reaction Al(CH3CH(CH2)CH3)(EtCp)* → Al(EtCp)* + CH3CH(CH2)CH3* on Al/Ir-terminated IrAl(110) | rev-vdW-DF2 (remark: a much lower path may exist) | length of the breaking Al-C bond in the transition state: 2.52 Å | absolute value of the transition-state imaginary frequency, frozen slab: 173 1/cm | q$_{ads}$(TS), net Bader charge: 0.57 e | zero-point energy contribution to the forward activation barrier: -0.09 eV
AlH(CH$_3$)$_2$_ads → AlH(CH$_3$)_ads + CH$_3$_ads on CuAl$_2$(001) (θ phase, Al termination, 21.9 preadsorbed Cu/nm²), surface cell area 1.46 nm² | rev-vdW-DF2 (remark: the layer has a lower arrangement that the search missed; the surface itself rearranges; counts from the reactant's rearranged layer; the top may be too high, as its layer is in a higher form than the reactant's; the layer is metastable) | length of the breaking Al-C bond in the transition state: 2.94 Å | absolute value of the transition-state imaginary frequency, frozen slab: 77 1/cm | q$_{ads}$(TS), net Bader charge: 0.36 e | zero-point energy contribution to the forward activation barrier: -0.03 eV
Al–C$_2$H$_5$ bond cleavage in Al(Me-amd)(C$_2$H$_5$)* to give Al(Me-amd)* and C$_2$H$_5$* on the Al/Rh-terminated (110) surface of RhAl, Me-amd: N,N'-dimethylacetamidinate | rev-vdW-DF2 | length of the breaking Al-C bond in the transition state: 2.74 Å | absolute value of the transition-state imaginary frequency, frozen slab: 135 1/cm | q$_{ads}$(TS), net Bader charge: 0.39 e | zero-point energy contribution to the forward activation barrier: -0.06 eV
elementary step AlH(CH$_2$CHCH$_2$)* → AlH* + CH$_2$CHCH$_2$* on NiAl(110) with mixed Al/Ni termination | rev-vdW-DF2 | length of the breaking Al-C bond in the transition state: 3.16 Å | absolute value of the transition-state imaginary frequency, frozen slab: 61 1/cm | q$_{ads}$(TS), net Bader charge: 0.03 e | zero-point energy contribution to the forward activation barrier: -0.05 eV
surface reaction Al(CH$_3$)$_3$(ads) → Al(CH$_3$)$_2$(ads) + CH$_3$(ads) on Al/Sc-terminated Al$_3$Sc(111) with preadsorbed Sc at a coverage of 10.3 nm⁻², surface cell area 1.16 nm² | rev-vdW-DF2 (remark: the barrier may be too high, as the path starts above the reactants' lowest state) | length of the breaking Al-C bond in the transition state: 2.45 Å | absolute value of the transition-state imaginary frequency, frozen slab: 115 1/cm | q$_{ads}$(TS), net Bader charge: -1.75 e | zero-point energy contribution to the forward activation barrier: -0.06 eV
Al(CH$_3$)$_3$* dissociation into Al(CH$_3$)$_2$* and CH$_3$* on Br-precovered Mo(110) (5.3 Br/nm²), surface cell area 1.12 nm² | rev-vdW-DF2 (remark: the layer rearranges into a higher form than its reference, and a lower one may exist) | length of the breaking Al-C bond in the transition state: 3.01 Å | absolute value of the transition-state imaginary frequency, frozen slab: 230 1/cm | q$_{ads}$(TS), net Bader charge: -0.15 e | zero-point energy contribution to the forward activation barrier: -0.02 eV
Al(CH$_3$CH(CH$_2$)CH$_3$)Br* → AlBr* + CH$_3$CH(CH$_2$)CH$_3$* on the Al-terminated Al$_3$Ti(110) surface | rev-vdW-DF2 | length of the breaking Al-C bond in the transition state: 2.61 Å | absolute value of the transition-state imaginary frequency, frozen slab: 48 1/cm | q$_{ads}$(TS), net Bader charge: -0.89 e | zero-point energy contribution to the forward activation barrier: -0.02 eV
reaction Al(Me-amd)(CH3)2* → Al(Me-amd)(CH3)* + CH3* on Ru(10-11), Me-amd: N,N'-dimethylacetamidinate | rev-vdW-DF2 (remark: the saddle is mainly another motion than the bond's breaking) | length of the breaking Al-C bond in the transition state: 2.33 Å | absolute value of the transition-state imaginary frequency, frozen slab: 99 1/cm | q$_{ads}$(TS), net Bader charge: -0.02 e | zero-point energy contribution to the forward activation barrier: 0.00 eV